Calculated properties

compound	space group	case	theory	remark	result
GePbCSn	P4̄m2, tetragonal	-	r2SCAN+rVV10	-	DOS near E_F (about ±0.2 eV) 0.173 states/eV per atom
HfY₂MgO₆	R3̄, rhombohedral	-	r²SCAN	-	elastic tensor component C13 39.50 GPa; elastic tensor component C33 137.6 GPa; elastic tensor component C44 51.57 GPa; VRH Poisson's ratio 0.246; longitudinal wave speed c_L in a polycrystal 5.836 km s⁻¹; polycrystalline transverse sound velocity 3.385 km s⁻¹
Ca2SrBr6	P-62m	-	GGA-PBEsol	-	lowest zone-center optical phonon frequency (negative if imaginary) -67.55 cm⁻¹
VZrS₄	P2/m, monoclinic	-	rVV10	-	heat of formation -1.27 eV/atom
ZnHg₂MgCd₂S₆	Cm, monoclinic	-	DD-RSH-CAM	-	calculated bandgap 2.31 eV
HgO (mercury oxide)	Pmmn, orthorhombic	-	GGA-PBEsol	without LO-TO splitting	highest-frequency Γ mode without LO–TO splitting 665 cm⁻¹
Sn₂Sc₆SiTe₃	C2/m, monoclinic	at 0.5 GPa	r²SCAN	-	DOS near E_F (about ±0.4 eV) 0.242 states/eV per atom
Mg₃SrSi₂	Pn3̄m, cubic	-	HSE06	-	calculated bandgap 0.45 eV
Nb2BSb	P63/mmc	-	r²SCAN	-	DOS near E_F (about ±0.2 eV) 0.332 states/eV per atom
SnHgSe₂	P4/mmm, tetragonal	-	rVV10	-	lowest zone-center optical phonon frequency (negative if imaginary) 22.00 cm⁻¹
Ta2V2C3	R3m	-	optPBE-vdW	-	heat of formation -0.53 eV/atom
Sn₄Pd	Ccce, orthorhombic	-	r2SCAN+D3(BJ)+SOC	-	DOS near E_F (about ±0.2 eV) 0.322 states/eV per atom